Compound, Case, Method, Remark, Result
F on O's site in amorphous In-Ga-Zn oxide (In:Ga:Zn = 2:1:1), "at an O site originally bonded to In at 2.02 Å, In at 2.06 Å, In at 2.12 Å, Fermi level at the conduction band minimum, against ½F2 and ½O2", r2SCAN meta-GGA, "a learned potential made the glass; not checked against measurements; one site in one model; in a larger cell the conduction band may take its electrons; the ion has left its site, so it's more like an interstitial near a neutral vacancy", "E_form, charge state -1 -0.04 eV"
N on O's site in amorphous In-Ga oxide (In:Ga = 1:2), "at an O site originally bonded to Ga at 1.84 Å, In at 2.11 Å, In at 2.19 Å, Fermi level at the conduction band minimum, against ½N2 and ½O2", HSE06 (relaxed in HSE06), "a learned potential made the glass; not checked against measurements, and a related check on crystals missed; one site in one model; includes a lasting rearrangement of the glass", "E_form, charge state +1 5.32 eV"
MoO2(NH2)Br adsorbed on Mo/N-terminated β-Mo2N(001), -, r2SCAN+rVV10//rev-vdW-DF2, the same calculation in rev-vdW-DF2 missed its lab check, "formation energy with Mo(s), HBr(g), NH₃(g), H₂O(g) and H₂(g) as reference species -5.95 eV"
CH2CH adsorbed on Ni/Si-terminated NiSi(111), -, r2SCAN+rVV10//rev-vdW-DF2, the same calculation in rev-vdW-DF2 missed its lab check, ΔE_form (ref. CH₄(g) and H₂(g)) 0.84 eV
Mo(CO)(NO)(ads) on Mo(321), -, RPBE//rev-vdW-DF2, "the same calculation in rev-vdW-DF2 missed its lab check; some starts fell apart, so it may be short-lived", "formation energy with Mo(s), CH₄(g), H₂O(g), NH₃(g) and H₂(g) as reference species 2.19 eV"
"SiH₂SiH₂(ads) on (Co,Si)-terminated CoSi(100) (Si precoverage = 12.8 atoms/nm²)", supercell area of 1.17 nm², r2SCAN+rVV10//rev-vdW-DF2, the same calculation in rev-vdW-DF2 missed its lab check on clean surfaces; the surface itself rearranges; the slab's lower magnetic state isn't used, ΔE_form (ref. SiH₄(g) and H₂(g)) -0.73 eV; change in adsorption energy relative to the clean surface (positive = weaker binding) 1.76 eV
interstitial Cl in a-InGaZnO₄ at a reduced density of 4.75 g/cm³, "where at charge -1 it settles as chloride, Cl forming a 2.60 Å bond to In and a 2.67 Å bond to Ga, Fermi level at the bottom of the conduction band, ½Cl₂ as the reference state", HSE06 hybrid DFT, a learned potential made the glass; not checked against measurements; one site in one model; includes a lasting rearrangement of the glass, "E_form, charge state -1 -1.42 eV"
F occupying the oxygen site in amorphous 2:1:2 In-Ga-Zn oxide, "nearest neighbors of the original O atom: Ga (1.94 Å), Zn (1.98 Å), Zn (1.99 Å), In (2.22 Å), E_F = E_C, vs. ½F₂ and ½O₂", DD-PBE0, a learned potential made the glass; not checked against measurements; one site in one model, "E_form, charge state +1 -0.33 eV; E_form, charge state -1 1.24 eV"